First-principles data

r2SCAN run on BaSrCa2Ag4 (space group R-3m) finished: ρ × λ (worst axis) = 16.5 ×10⁻¹⁶ Ω m²
r2SCAN run on orthorhombic Mg6Pd5Sb (space group Immm) finished: ρ × λ (worst axis) = 16.4 ×10⁻¹⁶ Ω m²
r2SCAN run on CeMo2Si2C (space group P4/mmm) finished: ρ × λ (worst axis) = 24.5 ×10⁻¹⁶ Ω m²
r2SCAN run on tetragonal Ba5In2Sb (space group I4/mcm) finished: ρ × λ (worst axis) = 125 ×10⁻¹⁶ Ω m², spin polarisation of the current = 10 %
r2SCAN run on orthorhombic Mg11Pt4In9 (space group Cmmm) finished: ρ × λ (worst axis) = 19.4 ×10⁻¹⁶ Ω m²
r2SCAN run on monoclinic Mg2VPd8 (space group C2/m) finished: ρ × λ (worst axis) = 25.9 ×10⁻¹⁶ Ω m²
r2SCAN run on Cu3Zn (space group Imm2) finished: ρ × λ (worst axis) = 8.75 ×10⁻¹⁶ Ω m²
r2SCAN run on hexagonal TaVGaC (space group P6_3mc) finished: ρ × λ (worst axis) = 32.0 ×10⁻¹⁶ Ω m², spin polarisation of the current = -9 %
r2SCAN run on Sc2Pt4SnSi (space group Amm2) finished: ρ × λ (worst axis) = 77.1 ×10⁻¹⁶ Ω m²
r2SCAN run on Pd2PtGa (space group Fmmm) finished: ρ × λ (worst axis) = 16.0 ×10⁻¹⁶ Ω m²
r2SCAN run on orthorhombic Tm2RuB6 (space group Pbam) finished: ρ × λ (worst axis) = 110 ×10⁻¹⁶ Ω m²
r2SCAN run on orthorhombic Nb2WMo2 (space group Cmcm) finished: ρ × λ (worst axis) = 11.5 ×10⁻¹⁶ Ω m²
r2SCAN run on orthorhombic Y2Sc3Pd4Si6 (space group Immm) finished: ρ × λ (worst axis) = 65.0 ×10⁻¹⁶ Ω m²
r2SCAN run on Y4PtSe3 (space group Cmmm) finished: ρ × λ (worst axis) = 32.9 ×10⁻¹⁶ Ω m²
r²SCAN+rVV10 run on rhombohedral Ga3Bi2 (space group R-3c) finished: ρ × λ (worst axis) = 20.8 ×10⁻¹⁶ Ω m²
r2SCAN run on monoclinic MnGe2 (space group C2/m) finished: ρ × λ (worst axis) = 21.2 ×10⁻¹⁶ Ω m²
r2SCAN run on BaCo2N2 (space group I4/mcm) finished: ρ × λ (worst axis) = 178 ×10⁻¹⁶ Ω m²
r2SCAN run on trigonal AgAuTa2S4 (space group P-3m1) finished: ρ × λ (worst axis) = 128 ×10⁻¹⁶ Ω m²
r²SCAN+rVV10 run on tetragonal CaIrBi2 (space group P4/nmm) finished: ρ × λ (worst axis) = 53.2 ×10⁻¹⁶ Ω m²
r2SCAN run on Sc10Ge3Si3 (space group P-62m) finished: ρ × λ (worst axis) = 37.1 ×10⁻¹⁶ Ω m²
r²SCAN+rVV10 run on monoclinic La6Sn2AsTe3 (space group C2/m) finished: ρ × λ (worst axis) = 60.6 ×10⁻¹⁶ Ω m²
r2SCAN run on Ti2PdAuAl2 (space group P-6m2) finished: ρ × λ (worst axis) = 22.3 ×10⁻¹⁶ Ω m², spin polarisation of the current = -42 %
r2SCAN run on tetragonal Ca4MgAg (space group P4/mmm) finished: ρ × λ (worst axis) = 17.1 ×10⁻¹⁶ Ω m²
r2SCAN run on triclinic Mg3In2Sn6 (space group P-1) finished: ρ × λ (worst axis) = 17.4 ×10⁻¹⁶ Ω m²